Simulation summary

Within WC, the (0001) α-Rh$_{2}$O$_{3}$ surface (7.0 Å film) is found to have a computed minimum direct band gap of 0.339 eV. Experimentally, bulk Rh2O3 (III, Pbca) has a band gap of 1.2 eV.